We ran r2SCAN on orthorhombic Ba2 O3 Zn1 (Pnma) and found that its lowest optical phonon at the zone centre (negative if imaginary) is 49.50 cm⁻¹.